Simulation summary

crystal & case & theory & remark & ¹⁷O quadrupolar coupling constant C_Q [MHz] \\
\hline
amorphous In-Ga oxide (In:Ga = 1:1) & O atom (bonded to 2 In and 1 Ga at 1.83 to 2.15 Å), defect-free, quenched sample 4 & r²SCAN with semicore states & such values missed their lab check; a learned potential made the glass & 4.68 \\